Calculations on Sc₂SbBi (space group P6₃/mmc, hexagonal) (+1% isotropic strain within the (0001) plane) with DFT-HSE06 yield a theoretical band gap Eg of 0.00 eV.